{"compound": "CdHg4S2Se3", "space_group": "I-4m2", "method": "Stillinger-Weber (force field)", "lowest optical phonon at the zone centre (negative if imaginary) [cm⁻¹]": 40.04}
{"compound": "Sc10HfZrAg8", "space_group": "I4/mmm", "method": "DFT-PBEsol", "volume [Å³ per atom]": 19.9}
{"compound": "Ti4Ru5Ge", "space_group": "P4/mmm", "method": "DFT-r2SCAN", "volume [Å³ per atom]": 14.2}
{"compound": "PtCu3", "space_group": "Pm-3m", "system": "Zr substituting for Cu, 1 in 24", "method": "r²SCAN+SOC", "remark": "doubtful: it includes the strain energy of another functional's geometry", "substitution energy [eV]": -1.60}
{"compound": "Ta2MoCo8Ni", "space_group": "P3m1", "system": "neutral antisite molybdenum on the tantalum sublattice (next to 10 Co, 3 Ni and 3 Ta), calculated in a cell of 36 atoms", "method": "DFT-HSE06", "largest spin moment on one atom [μB]": 2.065}
{"compound": "ScInAl2N4", "space_group": "R-3m", "method": "DFT-HSE06", "remark": "doubtful: it includes the strain energy of another functional's geometry", "formation energy [eV per atom]": -1.04}
{"compound": "Cu2CoIrS4", "space_group": "Pm", "method": "DFT-PBEsol", "remark": "doubtful", "static dielectric constant": 18.8}
{"compound": "Rb2PdI6", "space_group": "I4/m", "system": "neutral antisite iodine on the palladium sublattice, calculated in a cell of 36 atoms", "method": "DFT-HSE06", "largest spin moment on one atom [μB]": 0.213}
{"compound": "LaAuS2", "space_group": "Pbcm", "system": "lanthanum-site yttrium, 1-in-8 replacement", "method": "DFT-PBEsol", "calculated widest gap near the Fermi level [eV]": 1.099, "calculated gap between filled and empty levels [eV]": 1.099}
{"compound": "Cd2SnS2Se (11-20) surface", "space_group": "P3m1", "system": "9.9 Å thin film", "method": "WC", "calculated band gap [eV]": 0.30}
{"compound": "Ru4NiAl5", "space_group": "P4/mmm", "system": "Fe substituting for Ni, 1 in 4", "method": "DFT-PBEsol", "substitution energy [eV]": 0.84}
{"compound": "Ti2SnS4Te2", "space_group": "Cm", "method": "rVV10", "density [g/cm³]": 4.406, "mean distance to the nearest neighbour [Å]": 2.521, "lattice constant a [Å]": 14.70, "lattice constant b [Å]": 3.636, "lattice constant c [Å]": 8.826, "β of the conventional cell [°]": 107.2}
{"compound": "Ti2Fe3Pt4 (001) surface", "space_group": "C2/m", "system": "23.0 Å thin film", "method": "BEEF-vdW", "remark": "doubtful: it includes the strain energy of another functional's geometry", "surface energy [J/m²]": 2.17}
{"compound": "Al2NP (11-20) surface", "space_group": "R3m", "system": "6.9 Å thin film", "method": "DFT-PBEsol", "electron affinity [eV]": 3.95}
{"compound": "MgLaCuZn (110) surface", "space_group": "F-43m", "system": "9.7 Å thin film", "method": "DFT-PBEsol", "work function [eV]": 2.98}
{"compound": "Ir2CoAl", "system": "(11-20) film, thickness: approx. 8 Å", "method": "DFT-PBEsol", "density of states within about 0.2 eV of the Fermi level [states/eV per atom]": 1.164, "spin polarisation near the Fermi level [%]": -18.53, "largest spin moment on one atom [μB]": 1.425}
{"compound": "GeSi7C2", "space_group": "R3m", "method": "TM", "density of states within about 0.4 eV of the Fermi level [states/eV per atom]": 0.099}
{"compound": "Y2PTe", "space_group": "Cmcm", "method": "MS-PBEl", "calculated band gap [eV]": 0.00}
{"compound": "La4SeS3", "space_group": "Pm-3m", "method": "DFT-PBEsol", "formation energy [eV per atom]": -2.19}
{"compound": "Hf4InGaN2", "space_group": "P-6m2", "system": "nitrogen-site oxygen, 1-in-8 replacement", "method": "DFT-r2SCAN", "lattice constant a [Å]": 3.216, "lattice constant c [Å]": 14.34, "mean distance from the doped site to its 6 nearest neighbours [Å]": 2.287, "change in volume per atom [%]": -0.045}
{"compound": "TlSnBr3", "space_group": "R3c", "method": "RS-DDH", "calculated widest gap near the Fermi level [eV]": 2.158, "calculated gap between filled and empty levels [eV]": 2.158}
{"compound": "W4MoC5", "space_group": "P-6m2", "method": "DFT (LDA)", "formation energy [eV per atom]": -0.26}
{"compound": "CaC2-type BaO2 (100) surface", "system": "9.4 Å thin film", "method": "PET-OMat-S (machine-learned potential)", "surface energy [J/m²]": 0.89}
{"compound": "Y8BTe4Se3", "space_group": "R-3m", "system": "S substituting for Te (site 1 of 2), 1 in 8", "method": "r²SCAN+SOC", "remark": "doubtful: it includes the strain energy of another functional's geometry", "substitution energy [eV]": -0.14}